Calculated properties

Q: What does r2SCAN+U give for Ca2TaWO6 (space group P21/c) (remark: without LO-TO splitting)?
A: The top zone-centre optical mode is 795 cm⁻¹.

Q: What does r²SCAN give for monoclinic Bi2TeO6 (space group P2_1/c)?
A: The heat of formation is -1.2 eV/atom.